r2SCAN+rVV10 predicts that monoclinic H2 Mn2 O7 Sr3 (space group No. 5) has a density of 4.96 g/cm³, an energy above competing phases of 28 meV/atom and a cohesive energy of 5.09 eV/atom.
r2SCAN+rVV10 gives TlTiS2 (space group R3m) a net magnetic moment of 0.00 μB per atom.